PtBaF (R-3m), at T = 300 K by DFT (r2SCAN) -> frequency below which phonons contribute 50% of κL in 100 nm grains 60 1/cm, frequency below which phonons contribute 90% of κL in 100 nm grains 114 1/cm
CaZn2As2 (P-3m1), at 300 K by DFT (r2SCAN) -> frequency below which phonons contribute 50% of κL in 100 nm grains 68 1/cm, frequency below which phonons contribute 90% of κL in 100 nm grains 165 1/cm
α-manganese(IV) fluoride, at T = 300 K by r²SCAN+U -> frequency below which phonons contribute 50% of κL in 100 nm grains 49 1/cm, frequency below which phonons contribute 90% of κL in 100 nm grains 174 1/cm
Al2MgSiN4 (I-42m), at T = 600 K by DFT (r2SCAN) -> frequency below which phonons contribute 50% of κL in 100 nm grains 222 1/cm, frequency below which phonons contribute 90% of κL in 100 nm grains 432 1/cm
PtGaTaO6 (P42nm), at 300 K by DFT (r2SCAN) -> frequency below which phonons contribute 50% of κL in 100 nm grains 94 1/cm, frequency below which phonons contribute 90% of κL in 100 nm grains 232 1/cm
Al2MnSe2S2 (C2), at T = 300 K by DFT (r2SCAN) -> frequency below which phonons contribute 50% of κL in 100 nm grains 56 1/cm, frequency below which phonons contribute 90% of κL in 100 nm grains 135 1/cm
Bi2AgO4 (P4/ncc), at T = 600 K by DFT (r2SCAN) -> frequency below which phonons contribute 50% of κL in 100 nm grains 37 1/cm, frequency below which phonons contribute 90% of κL in 100 nm grains 221 1/cm
BiAlNi2Zr2 (I-42d), at T = 600 K by DFT (r2SCAN) -> frequency below which phonons contribute 50% of κL in 100 nm grains 69 1/cm, frequency below which phonons contribute 90% of κL in 100 nm grains 140 1/cm
AlGaBaSe4 (P4/nbm), at T = 300 K by r²SCAN+rVV10 -> frequency below which phonons contribute 50% of κL in 100 nm grains 56 1/cm, frequency below which phonons contribute 90% of κL in 100 nm grains 145 1/cm
pyrite-type PtP2 (Pa-3), at 600 K by DFT (r2SCAN) -> frequency below which phonons contribute 50% of κL in 100 nm grains 109 1/cm, frequency below which phonons contribute 90% of κL in 100 nm grains 172 1/cm
CuGa3As2Se2 (P-4m2), at 600 K by DFT (r2SCAN) -> frequency below which phonons contribute 50% of κL in 100 nm grains 62 1/cm, frequency below which phonons contribute 90% of κL in 100 nm grains 110 1/cm
Fe2Ca11N10 (Cm), at T = 300 K by DFT (r2SCAN) -> frequency below which phonons contribute 50% of κL in 100 nm grains 71 1/cm, frequency below which phonons contribute 90% of κL in 100 nm grains 210 1/cm
FeV(PO4)2F2 (P-1), at 300 K by r²SCAN+U -> frequency below which phonons contribute 50% of κL in 100 nm grains 92 1/cm, frequency below which phonons contribute 90% of κL in 100 nm grains 338 1/cm
Pd3Sr2O8 (R-3m), at T = 300 K by DFT (r2SCAN) -> frequency below which phonons contribute 50% of κL in 100 nm grains 101 1/cm, frequency below which phonons contribute 90% of κL in 100 nm grains 273 1/cm
SrSiTeO6 (P312), at T = 600 K by DFT (r2SCAN) -> frequency below which phonons contribute 50% of κL in 100 nm grains 93 1/cm, frequency below which phonons contribute 90% of κL in 100 nm grains 317 1/cm
Ba2VSe4 (P21/m), at 300 K by r²SCAN+rVV10 -> frequency below which phonons contribute 50% of κL in 100 nm grains 38 1/cm, frequency below which phonons contribute 90% of κL in 100 nm grains 188 1/cm